Calculated properties

Task: estimate the DFT-r2SCAN result for Ra4RuO6 (space group I4/mmm).
Answer: volume 18.9 Å³/atom